hybrid DFT (HSE06) run on potassium silver vanadium selenide (K2AgVSe4) in Fddd finished: computed least direct gap = 2.00 eV
hybrid DFT (HSE06) run on titanium vanadium oxide (Ti2VO5) in C2/c finished: computed least direct gap = 1.39 eV, density = 4.44 g/cm³, energy above competing phases = 18 meV/atom
hybrid DFT (HSE06) run on cadmium scandium oxide (CdSc2O4) in Fd-3m finished: computed least direct gap = 4.54 eV
hybrid DFT (HSE06) run on thenardite-type Cd2SiO4 finished: computed least direct gap = 3.32 eV
hybrid DFT (HSE06) run on TlCl2 in I41/a finished: computed least direct gap = 3.09 eV, computed band gap with spin-orbit coupling = 2.97 eV
hybrid DFT (HSE06) run on zirconium vanadium oxide (ZrV4O12) in C2 finished: computed least direct gap = 4.23 eV, density = 3.12 g/cm³, energy above competing phases = 49 meV/atom
hybrid DFT (HSE06) run on InAsSe in Pnma finished: computed least direct gap = 1.34 eV, computed band gap with spin-orbit coupling = 1.32 eV
hybrid DFT (HSE06) run on zirconium tin oxide (ZrSnO4) in I41/a finished: computed least direct gap = 5.04 eV
hybrid DFT (HSE06) run on Cd4BeSe5 in I-4 finished: computed least direct gap = 1.93 eV, computed band gap with spin-orbit coupling = 1.79 eV
hybrid DFT (HSE06) run on rubidium erbium mercury telluride (RbErHgTe3) in Cmcm (remark: 4f levels left out) finished: computed least direct gap = 1.63 eV, computed band gap with spin-orbit coupling = 1.41 eV
hybrid DFT (HSE06) run on Gd2GeB2O8 in Pbcn finished: computed least direct gap = 6.67 eV, computed band gap with spin-orbit coupling = 6.54 eV
hybrid DFT (HSE06) run on Mg3TiO2(BO3)2 in P21/m finished: computed least direct gap = 1.63 eV